formula  space group  case  theory  remark  energy of substitution [eV]
Hf$_5$In$_2$  P-1  Pb-on-In substitution, 1 of 8 replaced  SG4  doubtful: it includes the strain energy of another functional's geometry  0.30
Cd3HgZn4S8  Pm  In substituting for Cd (site 3 of 3), 1 in 6  HSE06  doubtful: it includes the strain energy of another functional's geometry  1.13
W2As3  C2/m  Li substituting for W (6-fold site), 1 in 12  MACE-MPA-0 (machine-learned potential)  -  0.47
CsTlIn$_2$I$_4$  P2/m  Rb-on-Cs substitution, 1 of 4 replaced  PET-MAD-S 1.6 (machine-learned potential)  -  -0.01
barium copper tin sulfide  P3$_1$21  As-on-S substitution (site 1 of 2), 1 of 12 replaced  HSE06  doubtful: it includes the strain energy of another functional's geometry  2.14
Si$_5$C  P2/m  O-on-C substitution, 1 of 4 replaced  r2SCAN  -  -1.60
La$_2$Rh$_4$ZnGe$_3$  C222  Sn-on-Ge substitution (4-fold site), 1 of 9 replaced  r2SCAN+SOC  doubtful: it includes the strain energy of another functional's geometry  0.24
Sr$_3$Ga$_3$Ge$_2$TaO$_{14}$  P321  Sn-on-Ga substitution, 1 of 6 replaced  rMS-RPBEl  doubtful: it includes the strain energy of another functional's geometry  2.40
LaFeIn5  P4/mmm  Hg substituting for In (12-fold site), 1 in 20  HSE06  not the ground state; doubtful: it includes the strain energy of another functional's geometry  -0.15
Ti$_5$Ge$_3$  P6$_3$/mcm  Ir-on-Ge substitution, 1 of 12 replaced  HSE06  -  0.57
Y$_8$BTe$_4$S$_3$  R-3m  Se-on-S substitution, 1 of 6 replaced  HSE06  -  0.45
BaAuSn  P6$_3$/mmc  Bi-on-Sn substitution, 1 of 8 replaced  r2SCAN  -  -0.51
Ba$_2$SeTe  Pmmn  S-on-Se substitution, 1 of 8 replaced  r2SCAN  -  0.00
BaSrPdAg  F-43m  Ni-on-Ag substitution, 1 of 8 replaced  PBEsol  -  0.87
stannite Cu$_2$ZnSiTe$_4$  -  As-on-Si substitution, 1 of 4 replaced  r2SCAN  -  0.85
Na2PdH4  I4/mmm  Ag substituting for Pd, 1 in 4  PET-OMat-S (machine-learned potential)  -  1.99
chalcopyrite magnesium germanium diarsenide  -  In-on-Ge substitution, 1 of 8 replaced  r2SCAN  -  0.35
Zr$_4$SnS$_8$  R-3m  Ta-on-Zr substitution (site 1 of 2), 1 of 8 replaced  SG4  doubtful: it includes the strain energy of another functional's geometry  2.01
LiHFeAsO5  P-1  Br substituting for O (site 4 of 5), 1 in 20  PBEsol  not the ground state  2.44
Pd2P  P31m  Cu substituting for Pd (11-fold site), 1 in 18  WC  doubtful: it includes the strain energy of another functional's geometry  0.89
chalcopyrite magnesium germanium diphosphide  -  Se-on-Mg substitution, 1 of 8 replaced  HSE06  doubtful: it includes the strain energy of another functional's geometry  2.94
HfZrBi  Pnma  Mg-on-Bi substitution, 1 of 8 replaced  HSE06  -  2.13
Sc$_2$GaAl$_2$N$_5$  R-3m  In-on-Ga substitution, 1 of 4 replaced  r2SCAN+D3(BJ)  -  1.38
Ba4Ir2O9  P-3m1  Cl substituting for O (5-fold site), 1 in 18  MACE-MPA-0 (machine-learned potential)  -  0.46
plumboselite (Pb3SeO5)  Cmc21  In substituting for Se, 1 in 4  r2SCAN  doubtful: it includes the strain energy of another functional's geometry  0.54
Hf$_4$SeS  P-6m2  Cl-on-S substitution, 1 of 4 replaced  PBEsol  -  1.76
B2 PdAl  Pm-3m  Ni substituting for Pd, 1 in 16  HSE06  -  0.80
YPt2Al3  P-3m1  Zn substituting for Al, 1 in 27  TM  doubtful: it includes the strain energy of another functional's geometry  0.45
1T-titanium(IV) telluride  P-3m1  Ge-on-Te substitution, 1 of 18 replaced  r2SCAN+D3(BJ)  -  2.16
Zn$_2$STe  Cm  Bi-on-Te substitution (site 2 of 3), 1 of 9 replaced  r2SCAN  -  1.97
TiRu$_4$Al$_3$  I4/mmm  Pt-on-Ru substitution, 1 of 16 replaced  PBEsol  -  -1.32
Pb7S2Te5  P-1  Ga substituting for Pb (next to 3 S and 3 Te), 1 in 14  r2SCAN+rVV10+SOC  doubtful: the cells may differ in a second way, such as a distortion that only some of them made, so their differences needn't come from the stated change  0.56